{"compound": "Sc5Co2In4(100)", "space_group": "Pbam", "system": "11.2 Å film", "method": "HSE06", "electronic DOS in a window of about ±0.2 eV centered on the Fermi energy [states/eV per atom]": 0.460}
{"compound": "Mg3PtGa3Ge2(10-10)", "space_group": "P-62m", "system": "5.8 Å film", "method": "PBEsol", "electronic DOS in a window of about ±0.2 eV centered on the Fermi energy [states/eV per atom]": 0.375}
{"compound": "Zr4WZn3(110)", "space_group": "P4/mmm", "system": "9.5 Å film", "method": "PBEsol", "electronic DOS in a window of about ±0.2 eV centered on the Fermi energy [states/eV per atom]": 0.913}
{"compound": "Hf3Co2Zn3(10-10)", "space_group": "P-62m", "system": "17.4 Å film", "method": "HSE06", "electronic DOS in a window of about ±0.2 eV centered on the Fermi energy [states/eV per atom]": 0.516}